DFT results

Compound	Symmetry	Case	Functional	Remark	Result
Re2AlGe	P4mm, tetragonal	-	DFT-r2SCAN	-	shear elastic modulus 159 GPa; Young modulus 393 GPa
Cs20As4PoS15F8	Cm, monoclinic	-	HSEsol	-	ΔHf -1.52 eV/atom
SrCa3CdO5	Immm	-	DFT-r2SCAN	-	ΔHf -2.69 eV/atom
2H-tantalum disulfide	P63/mmc, hexagonal	-	r²SCAN+rVV10	-	K0 55 GPa
CaRh3Te6	P-31m, trigonal	-	DFT-r2SCAN	-	ρ 6.61 g/cm^3; decomposition energy (negative if stable) 81 meV/atom; cohesive energy of the solid 3.87 eV/atom; DOS at the Fermi level 0.38 per eV per atom
ErScNi	Pnma	(112) surface, no spin	DFT-r2SCAN	-	specific surface energy 1.31 J/m^2
NdCo4B4	P42/n	-	DFT-r2SCAN	4f moments left out; the magnetic order is undecided	largest local moment 0.57 μ_B; saturation magnetization 0.00 T; magnitude of the spin polarization at the Fermi level 0.00 %; magnetic energy difference ΔE = E_other − EFM (lowest-energy other order) -3 meV per magnetic atom
K4IrCuSn9	Fmm2, orthorhombic	-	r²SCAN+rVV10	-	ρ 4.84 g/cm^3; decomposition energy (negative if stable) 81 meV/atom; cohesive energy of the solid 3.30 eV/atom
Ni3W7O20	Cmmm	-	DFT-r2SCAN	-	atomic volume 10.7 Å³ per atom
Ba3TiO5	P4/mmm, tetragonal	-	DFT-r2SCAN	-	shear elastic modulus 54 GPa; Young modulus 138 GPa
Pb3BiRu4O14	C2	-	DFT-r2SCAN	-	ρ 8.74 g/cm^3; decomposition energy (negative if stable) 29 meV/atom; cohesive energy of the solid 4.64 eV/atom; DOS at the Fermi level 0.35 per eV per atom
CuZn2AlS4	P-42m, tetragonal	-	DFT-HSE06	-	magnetic moment per atom 0.00 μ_B/atom
La3SnO(110) surface	Pm-3m, cubic	-	r²SCAN+rVV10	-	specific surface energy 1.13 J/m^2
Pb3HfO8	P2/c, monoclinic	-	DFT-r2SCAN	-	K0 143 GPa
GaAlO3	Pna21, orthorhombic	-	DFT-r2SCAN	-	shear elastic modulus 134 GPa; Young modulus 340 GPa
AlAsS4	P-42c, tetragonal	-	DFT-r2SCAN	-	magnetic moment per atom 0.00 μ_B/atom